According to G₀W₀@r2SCAN, Hf₃GeO₈ (space group I-42m) has a calculated least direct gap by G0W0, before the exciton of 7.15 eV. At the DFT (r2SCAN) level, inverse Heusler CoFe₂Si (space group F-43m) (temperature: 300) shows a share of the heat-carrying phonons' scattering that is by four-phonon collisions at 300 K by the Boltzmann equation in r2SCAN of 7.0 % and a free path beyond which half of the heat is carried at 300 K by the Boltzmann equation in r2SCAN of 26.3 nm.